First-principles data

AlN(0001) surface with F at three-quarter coverage with respect to the top Al layer, recoil ejection of AlF from the surface, 1.00 nm² cell, 0 K, one simulation of a 13.59 eV kick along the outward normal to the whole AlF unit, which is anchored by 3 Al-N bonds and whose Al sits 1.67 Å below the top atom by r2SCAN molecular dynamics -> rise of the AlF (at 99.92 fs) 3.54 Å, rise of the AlF (at 122.37 fs) 4.02 Å